{"formula": "Si3H", "sg": "P-3m1", "case": "-1% biaxial strain in the (0001) plane", "xc": "TASK", "calculated direct gap E_g,dir [eV]": 2.276}
{"formula": "rhombohedral CdZnSn₂O₆", "sg": "R3", "case": "ε_biax = +1% in the (0001) plane, all other strains zero", "xc": "PBE0@PBE", "calculated direct gap E_g,dir [eV]": 3.577}